Calculated properties

Task: estimate the MACE-MPA-0 (machine-learned potential) result for HfNbO4 (space group Pmmn, orthorhombic).
Answer: formation enthalpy -3.08 eV atom⁻¹

Q: What does DFT (PBE) give for YTi3O6 (space group R3, rhombohedral)?
A: The average volume per atom is 11.6 Å³ per atom.

Task: estimate the MACE-MPA-0 (machine-learned potential) result for the (100) surface of MgZn4O5 (space group I-4) (14.4 Å film).
Answer: γ_surf 1.62 J/m²

Task: estimate the PET-OMat-S (machine-learned potential) result for a neutral C vacancy defect (Vac(C)) (site 1 of 3) in Ti3MoSi2C6 (space group C2, monoclinic) (supercell size: 36 atoms, reference: pure elements).
Answer: E_form 1.17 eV